Formula; Case; Theory; Remark; Share of the assigned vibration in the band [%]
(101) surface of α-cristobalite SiO2 with 4.9 Q³ silanols/nm²; "band of the antisymmetric deformation of CH3 bonded to C (mixed with the scissor of CH2 bonded to C and N; antisymmetric deformation of CH3 bonded to N; 8 modes per cell) at the reacting site after the step O-H* + Hf(NEtMe)4 → O-Hf(NEtMe)3* + HNEtMe, A_cell = 1.6 nm²"; r2SCAN+rVV10; the product may have lower forms; 56